DFT results

Q: What does ωB97X-D3(BJ) give for the transition state for Si(CH₃)₃(OCH₃) + Si(OH)(NH₂)₃ → Si(CH₃)₃(OSi(NH₂)₃) + CH₃OH in the gas phase (singlet path; second reactant: a molecular model of a silanol on nitride; surface modeled: silicon nitride)?
A: The modulus of the imaginary frequency ω‡ is 390 cm-1 and the overall charge on the first reactant's atoms by Hirshfeld (stockholder) partitioning is 0.08 e.

Q: What does ωB97X-D3(BJ) give for the transition state of the gas-phase addition MoO2Br2 + HCHO → Mo(HCOO)(OH)Br2 (triplet path, step 2 of 2)?
A: The modulus of the imaginary frequency ω‡ is 2140 cm-1, the r_Mo–C (extra reactant–reactant bond) is 2.82 angstrom, the Mo–C Mayer BO (additional inter-reactant bond) is 0.12, the overall charge on the first reactant's atoms by Hirshfeld (stockholder) partitioning is -0.10 e and the total spin population on the atoms of the first reactant is 1.27.

Q: What does ωB97X-D3(BJ) give for the transition state of the gas-phase ligand metathesis of In(CH₃)₃ with Si₂H₆ yielding InH(CH₃)₂ and CH₃SiH₂SiH₃ (singlet PES)?
A: The modulus of the imaginary frequency ω‡ is 407 cm-1, the r_In–Si (extra reactant–reactant bond) is 2.83 angstrom, the In–Si Mayer BO (additional inter-reactant bond) is 0.22 and the overall charge on the first reactant's atoms by Hirshfeld (stockholder) partitioning is 0.14 e.

Task: estimate the ωB97X-D3(BJ) result for the transition state of the gas-phase ligand exchange MoH2Cp2 + AlCl3 → MoH2CpCl + AlCpCl2 (elementary reaction 1 of 2 in the spin-singlet route).
Answer: modulus of the imaginary frequency ω‡ 172 cm-1 and overall charge on the first reactant's atoms by Hirshfeld (stockholder) partitioning 0.38 e

Q: What does ωB97X-D3(BJ) give for the transition state for the gas-phase addition reaction RuOF₄ + CH₃OH → Ru(CH₃O)(OH)F₄ (singlet PES) (remark: spin-contaminated)?
A: The modulus of the imaginary frequency ω‡ is 1593 cm-1, the overall charge on the first reactant's atoms by Hirshfeld (stockholder) partitioning is -0.12 e and the magnitude of the net spin population on the first reactant's atoms is 0.13.

Task: estimate the ωB97X-D3(BJ) result for the transition state (TS) of MoOCl₄(g) + Si(CH₃)(OSiH₃)₃(g) → MoO(CH₃)Cl₃(g) + SiCl(OSiH₃)₃(g) (singlet path; second reactant: a molecular model of a methyl; surface modeled: a low-k organosilicate).
Answer: modulus of the imaginary frequency ω‡ 107 cm-1 and overall charge on the first reactant's atoms by Hirshfeld (stockholder) partitioning -0.13 e

Q: What does ωB97X-D3(BJ) give for the transition state of the gas-phase addition Nb((CH3)3CN)(N(CH3)2)3 + H2 → NbH((CH3)3CNH)(N(CH3)2)3 (singlet PES)?
A: The modulus of the imaginary frequency ω‡ is 1451 cm-1, the r_Nb–H (extra reactant–reactant bond) is 1.92 angstrom, the Nb–H Mayer BO (additional inter-reactant bond) is 0.28 and the overall charge on the first reactant's atoms by Hirshfeld (stockholder) partitioning is 0.09 e.

Task: estimate the ωB97X-D3(BJ) result for the transition state of the gas-phase protolysis Pt(MeCp)(CH3)3 + CH3CH(CH3)OH → Pt(CH3CH(CH3)O)(MeCp)(CH3)2 + CH4 (singlet PES).
Answer: modulus of the imaginary frequency ω‡ 1367 cm-1 and overall charge on the first reactant's atoms by Hirshfeld (stockholder) partitioning 0.16 e

Q: What does ωB97X-D3(BJ) give for the activated complex in the gas-phase protolytic reaction between MoO₂I₂ and HCOOH that yields MoO₂(HCOO)I and HI (singlet PES)?
A: The modulus of the imaginary frequency ω‡ is 121 cm-1 and the overall charge on the first reactant's atoms by Hirshfeld (stockholder) partitioning is 0.15 e.

Q: What does ωB97X-D3(BJ) give for the transition state of the gas-phase ligand exchange MoO2F2 + Si2H6 → MoH(O)2F + SiH3SiH2F (singlet path)?
A: The modulus of the imaginary frequency ω‡ is 180 cm-1, the r_Mo–Si (extra reactant–reactant bond) is 3.05 angstrom, the Mo–Si Mayer BO (additional inter-reactant bond) is 0.20 and the overall charge on the first reactant's atoms by Hirshfeld (stockholder) partitioning is -0.07 e.

Task: estimate the ωB97X-D3(BJ) result for the activated complex in the gas-phase protolytic reaction between BCl₃ and (CH₃)₂NNH₂ that yields BCl₂NHN(CH₃)₂ and HCl (singlet PES).
Answer: modulus of the imaginary frequency ω‡ 769 cm-1 and overall charge on the first reactant's atoms by Hirshfeld (stockholder) partitioning -0.30 e

Task: estimate the ωB97X-D3(BJ) result for the transition state of the gas-phase ligand metathesis of TiF₄ with SiH₂Cl₂ yielding TiHF₃ and SiHCl₂F (singlet PES).
Answer: modulus of the imaginary frequency ω‡ 78 cm-1, r_Ti–Si (extra reactant–reactant bond) 2.74 angstrom, Ti–Si Mayer BO (additional inter-reactant bond) 0.25, r_Ti–Cl (extra reactant–reactant bond) 2.73 angstrom, Ti–Cl Mayer BO (additional inter-reactant bond) 0.33 and overall charge on the first reactant's atoms by Hirshfeld (stockholder) partitioning -0.09 e

Task: estimate the ωB97X-D3(BJ) result for the transition state of the gas-phase reaction HfCpCl3 + SiH(OSiH3)3 → HfHCl3 + Si(OSiH3)3(cyclo[CHCHCHCHCH]) (singlet path; second reactant: a molecular model of a hydride; surface modeled: silica) (remark: another of the model's groups binds in the highest saddle, which may lie too low).
Answer: modulus of the imaginary frequency ω‡ 96 cm-1, r_Hf–O (extra reactant–reactant bond) 2.28 angstrom, Hf–O Mayer BO (additional inter-reactant bond) 0.32, r_Hf–Si (extra reactant–reactant bond) 2.95 angstrom, Hf–Si Mayer BO (additional inter-reactant bond) 0.19 and r_C–Si (extra reactant–reactant bond) 2.73 angstrom

Q: What does ωB97X-D3(BJ) give for the transition state of the gas-phase ligand exchange WH2Cp2 + AlH3 → WH3Cp + AlH2Cp (triplet path, step 1 of 2)?
A: The modulus of the imaginary frequency ω‡ is 115 cm-1, the r_W–Al (extra reactant–reactant bond) is 2.65 angstrom, the W–Al Mayer BO (additional inter-reactant bond) is 0.51, the r_H–Al (extra reactant–reactant bond) is 1.80 angstrom, the H–Al Mayer BO (additional inter-reactant bond) is 0.38 and the overall charge on the first reactant's atoms by Hirshfeld (stockholder) partitioning is 0.10 e.

Q: What does ωB97X-D3(BJ) give for the first-order saddle point along the gas-phase silylation pathway from MoO₂Br₂ + SiH₄ to MoO₂(SiH₃)Br + HBr (singlet PES)?
A: The modulus of the imaginary frequency ω‡ is 440 cm-1, the r_Mo–H (extra reactant–reactant bond) is 2.10 angstrom, the Mo–H Mayer BO (additional inter-reactant bond) is 0.16 and the overall charge on the first reactant's atoms by Hirshfeld (stockholder) partitioning is -0.08 e.

Q: What does ωB97X-D3(BJ) give for the transition structure for RhH(CH₃O)Cl(CO) formation from RhCl(CO) and CH₃OH by gas-phase oxidative addition (triplet PES)?
A: The modulus of the imaginary frequency ω‡ is 1218 cm-1, the overall charge on the first reactant's atoms by Hirshfeld (stockholder) partitioning is 0.04 e and the total spin population on the atoms of the first reactant is 1.58.